crystal, symmetry, system, theory, remark, surface energy [J/m2]
IrF₄, Fdd2, "(100) facet, 9.4 Å slab", SevenNet-l3i5 (machine-learned potential), -, 0.47
BaFeP, P4/nmm, "(100) facet, 13.3 Å slab", r2SCAN, -, 1.02
BaBe2N2, I4/mcm, "(101) surface, 7.0 Å film", HSE06, -, 1.05
CdIn₂GeAs₄, I4̄2m, "(100) facet, 12.0 Å slab", PBEsol+D3, doubtful: it includes the strain energy of another functional's geometry, 1.14
Y₂SnC, P6₃/mmc, "(112̄0) facet, 5.4 Å slab", r2SCAN, -, 1.27
Pd4SiP, I41/amd, "(110) surface, 8.0 Å film", MS-PBEl, doubtful: it includes the strain energy of another functional's geometry, 0.99
Rb₂AgCl₇, C2/m, "(010) facet, 10.3 Å slab", HSE06, -, 0.10
TbAg₂Si₂, I4/mmm, "(100) facet, 4.1 Å slab", HSE06, doubtful: it includes the strain energy of another functional's geometry, 1.32